GGA-PBEsol run on Zr3Ir6FeCo2 in C2/m (remark: not the ground state) finished: mixing enthalpy with respect to P4/mmm ZrIr2Co and P4/mmm ZrIr2Fe = -1.183 meV per atom, Voigt-Reuss-Hill Poisson ratio ν_VRH = 0.277, longitudinal acoustic velocity (polycrystalline average) = 5.317 km s⁻¹, transverse acoustic velocity vT in polycrystalline form = 2.953 km s⁻¹, Debye temperature ΘD from the average sound velocity = 401.9 K